Simulation summary

| Compound | Space group | Functional | Result |
|---|---|---|---|
| Tl₂NbOCl₅ | I4mm, no. 107 | r2SCAN+rVV10 | ⟨V_Bader⟩(Tl) 30.1 Å³; ⟨V_Bader⟩(Nb) 10.6 Å³; ⟨V_Bader⟩(O) 18.8 Å³; ⟨V_Bader⟩(Cl) 27.6 Å³ |
| magnesium chromium oxide MgCrO₄ | C2/m, no. 12 | r²SCAN | ⟨V_Bader⟩(Mg) 4.8 Å³; ⟨V_Bader⟩(Cr) 7.1 Å³; ⟨V_Bader⟩(O) 15.5 Å³ |
| La₂GeSi₂ | C2/m, no. 12 | r²SCAN | ⟨V_Bader⟩(La) 23.9 Å³; ⟨V_Bader⟩(Ge) 24.0 Å³; ⟨V_Bader⟩(Si) 24.6 Å³ |
| indium gallium thorium bromide InGaThBr₆ | P3̄1c, no. 163 | r2SCAN+rVV10 | ⟨V_Bader⟩(In) 31.9 Å³; ⟨V_Bader⟩(Ga) 23.7 Å³; ⟨V_Bader⟩(Th) 21.5 Å³; ⟨V_Bader⟩(Br) 41.9 Å³ |
| Sr₅Ca₅Bi₆ intermetallic | Amm2, no. 38 | r2SCAN+rVV10 | ⟨V_Bader⟩(Sr) 24.0 Å³; ⟨V_Bader⟩(Ca) 16.8 Å³; ⟨V_Bader⟩(Bi) 56.0 Å³ |
| lithium europium titanium oxide LiEu₄Ti₃O₁₂ | P1̄, no. 2 | r²SCAN | ⟨V_Bader⟩(Li) 2.8 Å³; ⟨V_Bader⟩(Eu) 15.0 Å³; ⟨V_Bader⟩(Ti) 6.7 Å³; ⟨V_Bader⟩(O) 12.5 Å³ |
| barium copper silicide Ba₃CuSi₂ | Pnma, no. 62 | r²SCAN | ⟨V_Bader⟩(Ba) 32.1 Å³; ⟨V_Bader⟩(Cu) 20.8 Å³; ⟨V_Bader⟩(Si) 39.4 Å³ |
| C15 HfMo₂ | - | r²SCAN | ⟨V_Bader⟩(Hf) 15.0 Å³; ⟨V_Bader⟩(Mo) 19.4 Å³ |
| calcium platinum phosphide CaPtP | Pmc2₁, no. 26 | r²SCAN | ⟨V_Bader⟩(Ca) 13.2 Å³; ⟨V_Bader⟩(Pt) 24.9 Å³; ⟨V_Bader⟩(P) 21.1 Å³ |
| bismuth chromium sulfide BiCrS₂ | P2/c, no. 13 | r²SCAN | ⟨V_Bader⟩(Bi) 31.1 Å³; ⟨V_Bader⟩(Cr) 9.6 Å³; ⟨V_Bader⟩(S) 23.7 Å³ |
| Y₂Pd₄ZnAl₃ intermetallic | P4̄m2, no. 115 | r²SCAN | ⟨V_Bader⟩(Y) 16.2 Å³; ⟨V_Bader⟩(Pd) 27.0 Å³; ⟨V_Bader⟩(Zn) 15.3 Å³; ⟨V_Bader⟩(Al) 9.3 Å³ |
| neptunium iridium aluminum silicide NpIrAl₄Si₂ | P4/mmm, no. 123 | r²SCAN | ⟨V_Bader⟩(Np) 22.0 Å³; ⟨V_Bader⟩(Ir) 39.6 Å³; ⟨V_Bader⟩(Al) 7.0 Å³; ⟨V_Bader⟩(Si) 25.6 Å³ |